DFT results

compound & space group & system & functional & remark & result & expt. \\
\hline
CoMn3 & I4/mmm, No. 139 & (001) surface plane, outermost layer 2 Mn, subsurface Mn & DFT-r2SCAN & - & work function 3.81 eV & - \\
Al11Mn4 & P-1, No. 2 & (001) surface plane, outermost layer Mn, subsurface 2 Al & DFT-r2SCAN & - & γ_surf 1.36 J m-2 & - \\
CaZrSi2O7 & C2 & F on O's site, site 4c at 0.12 0.79 0.28, in the growth that favours it most & r²SCAN with HSE06 band edges & further charges may be stable & E_f(q = +1, EF = E_VBM) -3.10 eV & - \\
GeO2 & P3121, No. 152 & interstitial indium diffusion, α-quartz, charge state +1 & DFT-r2SCAN & The lowest form's or the saddle's largest moves, in the smaller cell and then in HSE06, add up to over 0.8 Å, so HSE06's value is less sure & migration barrier Em in the [0 0 1] direction 0.59 eV; upper bound on the 3D migration barrier 1.72 eV & - \\
LaTlGeSe4 & Pbca, No. 61 & point defect N_Se, crystallographic site 8c, frac. coords. [0.09, 0.66, 0.7] & DFT-HSE06 & - & (+/-) charge transition level above the VBM 0.32 eV; (+/-) charge transition level below the CBM 1.67 eV & - \\
Ir5ZnIn2B2 & P4/mbm & neutral Ir vacancy, site 2c at 0 0.5 0.5, Ir-rich & DFT-r2SCAN & - & unrelaxed E_form 1.40 eV; ΔM_net 0.0 μB & - \\
GaInAg2S4 & I-4, No. 82 & point defect H_i, growth conditions most conducive to defect formation & r²SCAN with HSE06 band edges & - & defect formation energy at mid-gap 1.20 eV & - \\
Bi4Au3Y3 & I-43d, No. 220 & point defect H_i, growth conditions most conducive to defect formation & r²SCAN+rVV10 with HSE06 band edges & - & defect formation energy at mid-gap 1.50 eV & - \\
CaSr2BN3 & P4/mmm, No. 123 & point defect H_i, growth conditions most conducive to defect formation & r²SCAN with HSE06 band edges & further charges may be stable & defect formation energy at mid-gap -0.03 eV & - \\
Al2BaO4 & P212121, No. 19 & (101) surface plane, outermost layer O, subsurface 2 Al, from the bulk band edges & DFT-r2SCAN & - & CBM depth below vacuum 2.21 eV & - \\
brownmillerite GaScSr2O5 & - & point defect V_Sr, growth conditions most conducive to defect formation & r²SCAN with HSE06 band edges & further charges may be stable & E_f(q = +2, EF = E_VBM) 3.72 eV; E_f(q = 0, EF = E_VBM) 4.09 eV; E_f(q = -1, EF = E_VBM) 4.34 eV; E_f(q = -2, EF = E_VBM) 5.40 eV & - \\
BaO6 & C2/c, No. 15 & - & DFT-r2SCAN & - & computed band gap 0.47 eV & - \\
AuLaBaTe3 & Cmcm, No. 63 & (130) surface plane, outermost layer Au, subsurface BaTe & r²SCAN+rVV10 & - & γ_surf 0.47 J m-2 & - \\
Zn2Cu2Mg3P4 & P-3m1, No. 164 & (10-11) surface plane, outermost layer Mg, subsurface Cu, P and P & DFT-r2SCAN & - & average surface stress (fxx + fyy)/2 (positive in tension) -0.8 N/m & - \\
beta-Ga2O3 & C2/m, No. 12 & point defect Bi_Ga, site multiplicity 4, Wyckoff letter i, coordinates 0.34, 0, 0.19 & DFT-HSE06 & further charges may be stable & 300 K emission peak width (FWHM) for capture of a CBM electron by the +1 charge state 0.67 eV & - \\
Mg3TeO6 & R3, No. 146 & point defect O_i & r²SCAN with HSE06 band edges & - & number of unpaired spins in charge state +1 1; number of unpaired spins in charge state 0 0.00; number of unpaired spins in charge state -1 1; number of unpaired spins in charge state -2 0.00 & - \\
RuNb2B2 & P4/mnc, No. 128 & (100) surface plane, outermost layer Nb, subsurface Nb and 2 B & DFT-r2SCAN & - & outward displacement of the outermost Nb atoms relative to the slab centre -0.16 angstrom & - \\
CaF2 & Fm-3m, No. 225 & point defect O_F & DFT-HSE06 & the host may rearrange around O_F(+2); the host may rearrange around O_F(+1) & (2+/+) charge transition level above the VBM 0.86 eV; (2+/+) charge transition level below the CBM 8.59 eV & - \\
CaO2 & C2/c, No. 15 & point defect H_i & r²SCAN with HSE06 band edges & further charges may be stable & 300 K emission peak width (FWHM) for capture of a CBM electron by the 0 charge state 0.83 eV & - \\
beta-SrCN2 & R-3m, No. 166 & point defect O_N & r²SCAN with HSE06 band edges & - & number of unpaired spins in charge state +1 0.00; number of unpaired spins in charge state 0 1; number of unpaired spins in charge state -1 0.00 & - \\
B1 BaO & - & (210) surface plane, outermost layer BaO, subsurface BaO, from the bulk band edges & DFT-r2SCAN & - & CBM depth below vacuum 0.75 eV & BaO (Fm-3m): electron affinity = 1 eV (single crystal, approximate value, optical) \\
TmCsS2 & R-3m, No. 166 & point defect Tm_i, growth conditions most conducive to defect formation & r²SCAN+rVV10 with HSE06 band edges & - & defect formation energy at mid-gap 1.70 eV & - \\
Th2O(PO4)2 & Cmce & (201) surface, ending in O (out of ThO) over half a plane of O, OP, Th (out of ThO) and O, from the bulk band edges & DFT-r2SCAN & - & CBM depth below vacuum 1.93 eV & - \\
Tl5Se2I & I4/mcm, No. 140 & (101) surface plane, outermost layer half a layer of Tl, subsurface Se, from the bulk band edges & r²SCAN+rVV10 & - & VBM depth below vacuum 4.14 eV & - \\
ordered Mg0.25Zn0.75Se & I-42m, No. 121 & point defect N_Se & r²SCAN with HSE06 band edges & further charges may be stable & (0/-) charge transition level above the VBM 0.20 eV; (0/-) charge transition level below the CBM 2.48 eV & - \\
InBF4 & Pnma, No. 62 & - & DFT-r2SCAN & - & computed band gap 4.66 eV & - \\
ZnAgPS4 & Pna21, No. 33 & point defect Zn_S, 4a position with (x, y, z) = (0.11, 0.75, 0.33) & r²SCAN with HSE06 band edges & - & emission FWHM at room temperature for hole capture in charge state -2 0.37 eV & - \\
bixbyite In2O3 & - & Sn_In-C_O pair & PBE0 & C_O–Sn_In(+5) may not be converged & (5+/2+) charge transition level above the VBM 2.56 eV & - \\
hexagonal La2O3 & - & Y_La-Sr_La pair & DFT-r2SCAN & - & binding energy (energy cost of separating the pair) for (Sr_La-Y_La)^- from Sr_La^- + Y_La^0 0.00 eV & - \\
rutile TiO2 & - & H_i-V_O pair & DFT-HSE06 & sensitive to the host's soft mode; the atom fills the vacancy & binding energy (energy cost of separating the pair) for Fermi level at the host's own trapped electron's level 0.80 eV; binding energy (energy cost of separating the pair) for neutral pair from neutral constituents 0.80 eV & - \\
LaGaTiO5 & C2/c & (11-2) surface, ending in O over O and O & DFT-r2SCAN & - & average surface stress (fxx + fyy)/2 (positive in tension) -0.4 N/m & - \\
ullmannite-type IrSbSe & P213 & (100) surface, ending in SbSe over 2 Ir, from the bulk band edges & DFT-HSE06 & - & VBM depth below vacuum 5.77 eV & - \\